Computed values

Formula, Case, Method, Ir-C bond length in the transition state (breaking bond) [angstrom], Magnitude of the TS imaginary frequency with the slab atoms held fixed [cm-1], net adsorbate charge at the transition state from Bader analysis [e], E_ZPE(TS) − E_ZPE(IS) [eV]
reaction Ir(C2H4)2(Cp)* → Ir(C2H4)(Cp)* + C2H4* on Ir(211) precovered with 5.5 H per nm², supercell area of 1.82 nm², rev-vdW-DF2, 2.32, 275, -0.23, -0.01